Computed values

* perovskite CsCaH3 in Pm-3m: DFT (r2SCAN) volume 19.6 A^3/atom
* PtNb2S6 in P-1, Cm order: rev-vdW-DF2 volume 19.3 A^3/atom